DFT results

Within r2SCAN ΔSCF on r2SCAN+rVV10 geometries, a surface O atom (bonded to O and 3 La; 2.7 Å below the adsorbate-free surface's top heavy atom) beside reacted ClF3 (split into ClF2 (on La) and F (on La)) on hydroxylated hexagonal La2O3(0001) (10.0 OH/nm²) (coverage 0.83 × 10¹⁴ cm⁻²) (remark: its lab check passed, but had no case like this; one of several forms of this termination; the surface is metastable, as it has a lower form; the substrate's O line converged slowly; other products may be lower) is found to have an initial-state contribution to the substrate-referenced oxygen 1s binding-energy shift of 2.47 eV.

An Y_Hf-Al_Zr pair in ordered Hf0.5Zr0.5O2 [#7] (polar orthorhombic phase, Hf and Zr in alternate (001) planes, charge 0, atom: O with 1 O at 1.51 Å, 1 Al at 2.08 Å, 1 Zr at 2.18 Å and 1 Y at 2.39 Å, 2.1 Å from the defect) was studied in r2SCAN ΔSCF (remark: such values missed their lab check), where its initial-state term of ΔE_B(O 1s) (defective minus perfect crystal, same site) equals 2.48 eV.

Within PBEsol ΔSCF on HSE06 geometries, an O atom (bonded to 2 Si at 1.65 to 1.66 Å with an angle of 144°; 5.8 Å from the defect's centre; 0.1 Å into the Si0.75Ge0.25 from the Si0.75Ge0.25/SiO2 interface at the channel's upper face) at interstitial H (charge 0; spin moment 1 μB; 1.4 Å into the amorphous SiO2 from the Si0.75Ge0.25/SiO2 interface at the channel's upper face) in a stack of HfO2/SiO2 on Si0.75Ge0.25(001) strained to Si (remark: atoms' shifts narrowly missed their lab check; one small model of the interface; the alloy is an ordered stand-in) is found to have a ΔE_B^initial(O 1s) vs. the same atom without the defect of -0.01 eV and a final-state (screening) contribution to the O 1s binding energy shift relative to the same atom in the defect-free structure of -0.03 eV.

An O atom (in C2H6O2Sb; bonded to H and Sb; accepting an H bond from O, donating an H bond to O) of the adsorbed product of the step O-Sb(OEt)2* + H2O → O-Sb(OH)(OEt)* + EtOH (earlier: Sb(OEt)3 binds at O-H and loses OEt as EtOH) on SiO2(101) (α-cristobalite, single SiOH: 4.9 nm⁻²) (coverage 0.61 × 10¹⁴ cm⁻²) was studied in r2SCAN ΔSCF on r2SCAN+rVV10 geometries (remark: its lab check passed, but had no case like this; the product may have lower forms), where its initial-state contribution to the substrate-referenced oxygen 1s binding-energy shift equals 0.15 eV.